Calculated properties

The reaction [C2H5S]* + Ru(EtCp)2 → EtCp* + [C2H5S]Ru(EtCp) (Ru(EtCp)2 = bis(ethylcyclopentadienyl)ruthenium) at a full inhibitor layer of diethyl sulfide (bound by Et2S → C2H5S* + C2H5*; 2.5 per nm²) on bare Ru(0001) (1.57 nm² cell) was studied in optB88-vdW//r2SCAN+rVV10 (remark: not checked against measurements), where its reaction energy from the separated reactants to the adsorbed products equals 0.89 eV and its energy of the separated products relative to the separated reactants equals 2.35 eV.
the conversion of adsorbed CH2CH and adsorbed oxygen into adsorbed C2H2 and adsorbed OH on Mo(321) was studied in rev-vdW-DF2 (remark: not checked against measurements), where its reaction energy E_rxn, non-interacting separate adsorbates equals -0.14 eV.